When a two-dimensional structure of HfZrP$_{2}$Cl$_{2}$ is calculated with WC, the EA is 4.7 eV.
We ran HSE06@PBE on LuH$_{3}$O$_{3}$ (P6$_{3}$) and found that its theoretical largest energy gap near the Fermi level is 5.806 eV and its theoretical energy separation between the highest filled and lowest empty states is 5.806 eV.
We ran DFT (r2SCAN) on a (11$\bar{2}$0) slab of SnSi$_{5}$ (P3m1) (4.0 Å film, hydrogen-capped) and found that its centre-to-centre vertical distance between the film's highest and lowest atoms other than hydrogen is 2.171 Å and its smallest separation between two non-hydrogen atoms is 2.338 Å.
When a (100) slab of rutile-type IrO$_{2}$ (9.0 Å film) is calculated with optB86b-vdW (remark: doubtful: it includes the strain energy of another functional's geometry), the surface energy per unit area is 2.4 J/m².
We ran DFT (PBE) on HfNiSi$_{2}$ (Pmn2$_{1}$) and found that its a is 3.866 Å, its cell length b is 5.693 Å, its lattice constant c is 5.170 Å, its calculated density is 8.562 g/cm^3, its average nearest-neighbour interatomic distance is 2.462 Å and its min. internuclear distance is 2.373 Å.
When a (001) slab of SnGe$_{2}$O$_{6}$ (C2/c) (5.3 Å film) is calculated with DFT (PBEsol), the theoretical smallest direct gap is 1.425 eV.
When Si is calculated with DFT (r2SCAN), the longitudinal wave speed c$_{L}$ in a polycrystal is 9.044 km s⁻¹, the transverse wave speed c$_{T}$ in a polycrystalline solid is 5.464 km s⁻¹ and the elastic Debye temperature θ$_{D}$ is 661.1 K. In the lab, it shows a longitudinal speed of sound of 8.43 km/s (approximate), a transverse speed of sound of 5.34 km/s and a Debye temperature of 645 K (diamond, 300 K).
We ran DFT-LDA on the (111) surface of L12 TiZn3 (Pm-3m) (4.5 Å film) (remark: doubtful) and found that its density of electronic states g(E) within roughly 0.2 eV on either side of the Fermi level is 0.672 states/eV per atom.